r2SCAN meta-GGA run on Ba3SrNb2O9(0001) (space group P6_3/m), terminated by half a layer of Sr, with 3 O beneath, from the bulk band edges finished: E_vac − E_CBM = -0.51 eV
r²SCAN with HSE06 band edges run on bixbyite In2O3, Cu interstitial (Cu_i) finished: trap level E_t − E_v (3+/2+) = 0.29 eV, trap depth E_c − E_t (3+/2+) = 2.31 eV, trap level E_t − E_v (2+/+) = 1.52 eV, trap depth E_c − E_t (2+/+) = 1.07 eV, trap depth E_c − E_t (+/0) = 0.03 eV
HSE06 hybrid DFT run on wurtzite GaN, Ga monovacancy adjacent to Cd substituting for Ga (V_Ga–Cd_Ga) (remark: Cd_Ga–v_Ga(+2) can rearrange into a lower defect; the host may rearrange around Cd_Ga–v_Ga(+2); Cd_Ga–v_Ga can rearrange into a lower defect) finished: pair binding energy (positive if bound) for Cd_Ga⁺ + V_Ga⁺ -> (Cd_Ga-V_Ga)²⁺ = 2.14 eV
r2SCAN meta-GGA run on Sr2GdO4(0 1 0) (space group Pbam), O-terminated, with Sr beneath finished: change in distance of the outermost O atoms from the slab midplane on relaxation = -0.12 Å
r²SCAN+rVV10 run on Ba2LaAlTe5(0 1 0) (space group Cmc2_1), Te-terminated, with Te beneath finished: E_surf = 0.47 J/m²
r2SCAN meta-GGA run on Ba2ZnSi2O7 (space group C2/c), (010) surface, ending in 2 Ba over 2 O finished: change in distance of the outermost Ba atoms from the slab midplane on relaxation = -0.36 Å
r²SCAN with HSE06 band edges run on Ca3Cu2Zn2As4 (space group P-3m1), O substituting for As (O_As), Wyckoff position 2d (1/3, 2/3, 0.39), most favorable growth conditions for the defect (remark: further charges may be stable) finished: E_f(q = 0, E_F = E_VBM) = 2.49 eV, E_f(q = -1, E_F = E_VBM) = 2.50 eV
r²SCAN+rVV10 with HSE06 band edges run on Bi2AsS2 (space group C2/m), Cl substituting for S (Cl_S), 4i site at (0.47, 0, 0.76) finished: trap level E_t − E_v (+/0) = 0.67 eV, trap depth E_c − E_t (+/0) = 0.00 eV
r2SCAN meta-GGA run on ZrVSi(1 0 1) (space group P4/nmm), terminated by half a layer of Si, with V beneath finished: vacuum work function = 4.60 eV
r²SCAN+rVV10 run on InPAs (As content 37.8%) (space group F-43m), random solid solution finished: ΔH_f = -0.35 eV atom⁻¹
HSE06 hybrid DFT run on ordered Hf0.5Zr0.5O2 (space group Pc), N substituting for O adjacent to La substituting for Zr (N_O–La_Zr), modeled as an ordered alloy (remark: shallow levels aren't counted) finished: lower limit of the stable charge-state range = -2 e
r2SCAN meta-GGA run on Sr3CaIrO6 (space group R-3c) finished: ΔH_f = -2.58 eV atom⁻¹
HSE06 hybrid DFT run on Ca3CrN3(0 1 0) (space group Cmcm), Ca-terminated, with Ca2N3 beneath, from the bulk band edges (remark: The ionisation energy lies outside the usual range, so it may be wrong) finished: E_vac − E_CBM = 0.71 eV
r²SCAN with HSE06 band edges run on Hf2ON2 (space group I4/mmm), O self-interstitial (O_i) (remark: further charges may be stable) finished: trap level E_t − E_v (0/2-) = 1.68 eV, trap depth E_c − E_t (0/2-) = 1.34 eV
DD-RSH-CAM run on Zn3BeTe4 (space group I-42m), Al on Zn's site, site 4d at 0 0.5 0.25 finished: trap level E_t − E_v (+/-) = 2.48 eV, trap depth E_c − E_t (+/-) = 0.66 eV, trap level E_t − E_v (-/3-) = 3.09 eV, trap depth E_c − E_t (-/3-) = 0.06 eV
HSE06 hybrid DFT run on BaF2, F diffusion via vacancies, fluorite-type, charge state +1 finished: migration energy for a single jump over the shortest distance (3.10 Å) = 0.33 eV
HSE06 hybrid DFT run on BaIn2O4 (space group P2_1/m), Ba self-interstitial (Ba_i) (remark: further charges may be stable) finished: trap level E_t − E_v (2+/+) = 3.58 eV, trap depth E_c − E_t (2+/+) = 0.12 eV, trap level E_t − E_v (+/0) = 3.67 eV, trap depth E_c − E_t (+/0) = 0.03 eV
r²SCAN with HSE06 band edges run on Sr3Ga2P4 (space group C2/c), P self-interstitial (P_i) finished: ZPL position for electron capture by a center of charge 0 = 1.03 eV, lattice relaxation energy for electron capture by the 0 charge state = 0.43 eV, average phonon energy ⟨ħω⟩ for electron trapping at a defect of charge 0 = 31 meV, classical barrier for electron capture by multiphonon emission at a center of charge 0 = 0.21 eV, PL peak position for radiative electron capture by the 0 charge state = 0.60 eV, luminescence band width at 300 K for capture of an electron by the defect with charge 0 = 0.37 eV
HSE06 hybrid DFT run on ordered Ga0.2Al0.8P(0 1 0) (space group Imm2), AlP-terminated, with AlP, AlP and AlP beneath, from the bulk band edges finished: E_vac − E_CBM = 3.81 eV
r²SCAN+rVV10 run on SnSe1.848O0.152 (space group P-3m1), random alloy finished: mixing energy = 28.0 meV/atom, regular-solution coefficient of the mixing energy = 0.600 eV per shared site, volumetric mass density = 5.74 g cm⁻³, excess volume over the linear Vegard interpolation between end members = 2.6 %
r²SCAN with HSE06 band edges run on SrGa2As2 (space group P2/m), Te substituting for As (Te_As), Wyck. 2n, x/a = 0.26, y/b = 0.5, z/c = 0.53 finished: trap level E_t − E_v (+/0) = 0.82 eV, trap depth E_c − E_t (+/0) = 0.01 eV
HSE06 hybrid DFT run on Cs3Cr2Br9(10-10) (space group P6_3/mmc), terminated by half a layer of Cs, with Br beneath, from the bulk band edges finished: E_vac − E_CBM = 3.55 eV
r²SCAN+rVV10 run on AgSnTeSe (space group R-3m) finished: ΔH_f = -0.21 eV atom⁻¹
r²SCAN with HSE06 band edges run on ScTiSbO6 (space group P-31c), Si on Sb's site finished: number of unpaired spins in charge state +2 = 1, number of unpaired spins in charge state +1 = 0.00, number of unpaired spins in charge state 0 = 1, number of unpaired spins in charge state -1 = 0.00
r²SCAN+rVV10 with HSE06 band edges run on C11H10O3 (space group P2_1), Cl substituting for O (Cl_O), Wyckoff position 2a at (0.13, 0.5, 0.02), chemical potentials set by the host's decomposition phases finished: E_f(q = +1, E_F = E_VBM) = -0.03 eV, E_f(q = 0, E_F = E_VBM) = 0.37 eV, E_f(q = -1, E_F = E_VBM) = 2.89 eV
r²SCAN+rVV10 run on BaSr2Zn2Ga2 (space group R-3m) finished: shortest Zn–Ga distance = 2.57 Å, shortest Sr–Ga distance = 3.28 Å, shortest Ba–Zn distance = 3.57 Å
r²SCAN with HSE06 band edges run on α-Si3N4, As interstitial (As_i) (remark: further charges may be stable) finished: ZPL position for electron capture by a center of charge +1 = 3.40 eV, lattice relaxation energy for electron capture by the +1 charge state = 1.37 eV, average phonon energy ⟨ħω⟩ for electron trapping at a defect of charge +1 = 63 meV, lower bound on the Huang–Rhys factor S for electron capture in charge state +1 = 21.8, classical barrier for electron capture by multiphonon emission at a center of charge +1 = 0.75 eV, PL peak position for radiative electron capture by the +1 charge state = 2.03 eV
r²SCAN+rVV10 run on CdSn2As2 (space group R-3m) finished: total DOS at the Fermi energy calculated with SOC = 0.26 per eV per atom
HSE06 hybrid DFT run on alpha-quartz SiO2, S substituting for O adjacent to C substituting for Si (S_O–C_Si) (remark: C_Si–S_O can rearrange into a lower defect) finished: net spin moment at charge +1 = 1 μ_B, net spin moment at charge 0 = 0 μ_B, net spin moment at charge -1 = 1 μ_B
r2SCAN meta-GGA run on RbSbO2 (space group C2/c), (010) surface, ending in Rb over Sb, from the bulk band edges finished: ionization energy = 3.86 eV
r2SCAN meta-GGA run on A15 Cr3Ge(1 1 0), terminated by half a layer of Ge, with Cr beneath finished: vacuum work function = 4.59 eV
HSE06 hybrid DFT run on Zn3BeS4(3 1 0) (space group P-43m), terminated by Zn (out of ZnBe), with S (out of Zn2S2), ZnBe, S, ZnS2 (out of Zn2S2) and S beneath, from the bulk band edges finished: ionization energy = 6.19 eV